Calculated properties

[DFT (LDA)] CSe2 (space group P42/mnm), at 2 GPa: frequency of the lowest Γ-point optical mode (negative values denote imaginary frequencies) = 46.57 cm^-1
[OFR2] Ta4Mo3Ir (space group Pmmm), +1.6% (001) biaxial strain: density of states within about 0.2 eV of the Fermi energy = 0.565 states/eV per atom, ΔE vs. the undeformed cell = 9.229 meV/atom, average in-plane normal stress (+ tensile, − compressive) = 5.641 GPa